{"compound": "La-Y-Au-Zn compound LaYAuZn", "space_group": "F-43m", "method": "r2SCAN", "states at the Fermi level [per eV per atom]": 0.60}
{"compound": "lanthanum palladium gallium germanide (La2Pd3Ga4Ge)", "space_group": "P-4m2", "method": "r2SCAN", "field gradient Vzz (La) [×10²¹ V/m²]": 5.85, "field gradient's asymmetry (La)": 0.96, "quadrupole coupling size (La) [MHz]": 29.1, "highest NQR line (La) [MHz]": 5.63, "field gradient Vzz (Ge) [×10²¹ V/m²]": -10.2, "field gradient's asymmetry (Ge)": 0.00}
{"compound": "K3Bi2ScSe6", "space_group": "C2/m", "method": "r²SCAN+rVV10", "nearest neighbours (Sc–Se) [Å]": 2.76, "nearest neighbours (Bi–Se) [Å]": 2.94, "nearest neighbours (K–Se) [Å]": 3.22}
{"compound": "Y-Ru-Ag compound Y4Ru3Ag", "space_group": "P4/mmm", "method": "r2SCAN", "colour CIELAB (L*)": 74, "colour CIELAB (a*)": -3, "colour CIELAB (b*)": 7, "colour CIELAB (C*)": 8}
{"compound": "Ca-Sc-Hf-Pt compound CaScHfPt2", "space_group": "I-4m2", "method": "r2SCAN", "reflectance (450 nm) [%]": 38, "reflectance (550 nm) [%]": 44, "reflectance (633 nm) [%]": 43, "reflectance (650 nm) [%]": 43}
{"compound": "NaAgTcCl6", "space_group": "P-31c", "method": "HSE06", "computed least direct gap [eV]": 2.83}
{"compound": "CsIClF", "space_group": "R3m", "method": "r²SCAN+rVV10 shifted to the HSE06 gap", "onset of direct absorption at 1 per μm [eV]": 3.97, "computed onset above band gap [eV]": 0.25, "onset of direct absorption at 10 per μm [eV]": 5.92, "direct absorption at 589 nm [per μm]": 0.00, "efficiency of an ideal solar cell 0.5 μm thick by direct absorption [%]": 0.0}
{"compound": "MoTe2", "space_group": "P63mc", "method": "r²SCAN+rVV10", "electron mass (in the ab plane) [m_e]": 0.68, "electron mass (along c) [m_e]": 0.67}